With DFT (r2SCAN), we obtain for KPt3(CN)7 (C2) a calculated density of 3.98 g cm⁻³, a decomposition energy (negative if stable) of 155 meV/atom and a cohesive energy of the solid of 5.75 eV atom⁻¹.

With r2SCAN+rVV10, we obtain for tetragonal LuOsC (P4/mmm, no. 123) a calculated density of 13.91 g cm⁻³, a decomposition energy (negative if stable) of 125 meV/atom, a cohesive energy of the solid of 7.30 eV atom⁻¹ and a DOS at the Fermi level of 0.34 per eV per atom.